crystal & system & functional & remark & isotropic ⁹⁹Tc hyperfine coupling a [MHz] & axial ⁹⁹Tc hyperfine coupling b (A∥ = a + 2b) [MHz] \\
\hline
rock-salt magnesium oxide & substitutional Tc impurity at the Mg site, charge 0, spin 1/2, about D4h symmetry, nucleus: Tc with 6 O at 2.15 to 2.21 Å, part of the defect and with the most spin & r²SCAN on HSE06 geometries & transition-metal guests' couplings missed their lab check; the orbital term is left out, and may be large & -384 & -123 \\
wurtzite zinc oxide & substitutional Tc impurity at the Zn site, charge +3, spin 1, about C3v symmetry, nucleus: Tc with 5 O at 1.83 to 2.11 Å, part of the defect and with the most spin & DD-PBE0 on HSE06 geometries & transition-metal guests' couplings missed their lab check; the orbital term is left out, and may be large & -333 & 63.4 \\